Calculated properties

formula & case & method & lattice constant a [Å] & lattice constant c [Å] & mean distance from the doped site to its 12 nearest neighbours [Å] & change in volume per atom [%] \\
\hline
AlB2-type CrB$_2$ & Al$_{Cr}$, 25% Al-doped & r²SCAN & 2.968 & 3.118 & 2.317 & 1.133 \\